Simulation summary

Crystal & Space group & System & Method & Remark & Result \\
\hline
Cu$_3$Sn & P6$_3$/mmc & - & v2-sregTM & doubtful & D(E) averaged from about 0.2 eV below to about 0.2 eV above E$_F$ 0.293 states/eV per atom \\
BaSrCaRuO6 & F-43m & - & r2SCAN & not the ground state & D(E) averaged from about 0.2 eV below to about 0.2 eV above E$_F$ 0.441 states/eV per atom; spin polarization P close to the Fermi level 100 %; largest on-site spin moment 1.206 μB \\
alpha-Sr2VO4 & I4/mmm & +1.5% biaxial strain in the (001) plane, other dimensions held & mBEEF & - & D(E) averaged from about 0.2 eV below to about 0.2 eV above E$_F$ 0.360 states/eV per atom; spin polarization P close to the Fermi level 99.97 %; largest on-site spin moment 1.061 μB \\
Ca$_5$Pt$_4$ & C2/m & +0.75% biaxial strain parallel to (001) & PBEsol & doubtful: the k-mesh, or the interpolation on it, may be too coarse & D(E) averaged from about 0.2 eV below to about 0.2 eV above E$_F$ 0.294 states/eV per atom \\
Li2CaZrAs4 & P4mm & +0.75% biaxial strain in the (110) plane & optB88-vdW & - & D(E) averaged from about 0.2 eV below to about 0.2 eV above E$_F$ 0.345 states/eV per atom; total energy per atom referenced to zero strain 0.796 meV per atom; average of the two in-plane principal stresses (tension taken as positive) 0.850 GPa \\
K2OsBr6 & Fm-3m & -1% uniaxial strain along [111] & PBEsol & - & D(E) averaged from about 0.2 eV below to about 0.2 eV above E$_F$ 0.524 states/eV per atom; spin polarization P close to the Fermi level -95.47 %; largest on-site spin moment 1.284 μB; total energy per atom referenced to zero strain 0.291 meV per atom; uniaxial normal stress (compression negative) -0.243 GPa \\
HgTe & P63/mmc & at 4 GPa & PBEsol & doubtful & D(E) averaged from about 0.2 eV below to about 0.2 eV above E$_F$ 0.381 states/eV per atom \\
Ti$_2$Te$_3$ & R$\bar{3}$ & +1.5% biaxial strain parallel to (10$\bar{1}$0) & PBEsol & - & D(E) averaged from about 0.2 eV below to about 0.2 eV above E$_F$ 0.705 states/eV per atom; total energy per atom referenced to zero strain 3.991 meV per atom; average of the two in-plane principal stresses (tension taken as positive) 1.719 GPa \\
SrMn2Te3 & P-3m1 & - & PBEsol & not the ground state & D(E) averaged from about 0.2 eV below to about 0.2 eV above E$_F$ 0.397 states/eV per atom; spin polarization P close to the Fermi level 21.60 %; largest on-site spin moment 4.201 μB \\
V$_3$Co$_7$ & C2/m & -1% biaxial strain parallel to (100) & r2SCAN & - & D(E) averaged from about 0.2 eV below to about 0.2 eV above E$_F$ 0.858 states/eV per atom; total energy per atom referenced to zero strain 3.411 meV per atom; average of the two in-plane principal stresses (tension taken as positive) -5.142 GPa \\
Ni5In3 & Cmmm & +1.6% biaxial strain in the (010) plane & PBEsol & - & D(E) averaged from about 0.2 eV below to about 0.2 eV above E$_F$ 0.583 states/eV per atom; total energy per atom referenced to zero strain 4.179 meV per atom; average of the two in-plane principal stresses (tension taken as positive) 2.927 GPa \\
SnHfWS$_6$ & P3m1 & - & rMS-RPBEl & - & D(E) averaged from about 0.2 eV below to about 0.2 eV above E$_F$ 0.195 states/eV per atom \\
Ag8Cu & C2/m & +4.5% biaxial strain in the (100) plane & SG4 & - & D(E) averaged from about 0.2 eV below to about 0.2 eV above E$_F$ 0.276 states/eV per atom \\
SiC & P$\bar{4}$m2 & +1% equibiaxial strain in (001), other strain components zero & BLYP & - & D(E) averaged from about 0.2 eV below to about 0.2 eV above E$_F$ 0.280 states/eV per atom \\
BaAlBr$_6$ & Fm$\bar{3}$m & - & r2SCAN & - & D(E) averaged from about 0.2 eV below to about 0.2 eV above E$_F$ 1.350 states/eV per atom \\
MgTiCdGa & Pmmm & - & HSE06 & - & D(E) averaged from about 0.2 eV below to about 0.2 eV above E$_F$ 0.310 states/eV per atom; average Fermi velocity 6.285 10⁵ m/s \\
TiPt$_2$Se$_3$Te$_3$ & P3m1 & - & r2SCAN+rVV10 & - & D(E) averaged from about 0.2 eV below to about 0.2 eV above E$_F$ 0.264 states/eV per atom \\
Sc$_4$CoCu$_3$ & P4/mmm & -1.2% biaxial strain parallel to (001) & LDA & - & D(E) averaged from about 0.2 eV below to about 0.2 eV above E$_F$ 0.787 states/eV per atom; average of the two in-plane principal stresses (tension taken as positive) -1.596 GPa \\
Zr$_2$Co$_3$Ni & R$\bar{3}$m & -0.75% biaxial strain parallel to (10$\bar{1}$0) & mBEEF & - & D(E) averaged from about 0.2 eV below to about 0.2 eV above E$_F$ 1.207 states/eV per atom \\
TiWIrCu & Pm & fixed TiWNiCu cell & r2SCAN+rVV10 & - & D(E) averaged from about 0.2 eV below to about 0.2 eV above E$_F$ 0.594 states/eV per atom \\
SnReS$_4$ & C2/m & under an applied pressure of 6 GPa & rSCAN & - & D(E) averaged from about 0.2 eV below to about 0.2 eV above E$_F$ 0.538 states/eV per atom; largest on-site spin moment 0.001 μB \\
CdSr$_2$PtO$_5$ & Immm & - & PBEsol & - & D(E) averaged from about 0.2 eV below to about 0.2 eV above E$_F$ 0.175 states/eV per atom \\
Ti$_6$SnBi$_2$ & P$\bar{6}$2m & - & PBEsol & doubtful: the average over energy may be far from the value at the Fermi level itself, and can even change the other way & D(E) averaged from about 0.2 eV below to about 0.2 eV above E$_F$ 0.778 states/eV per atom \\
SrMnHgGa$_2$ & P4/mmm & - & r2SCAN & - & D(E) averaged from about 0.2 eV below to about 0.2 eV above E$_F$ 0.405 states/eV per atom; spin polarization P close to the Fermi level 3.61 %; largest on-site spin moment 2.431 μB \\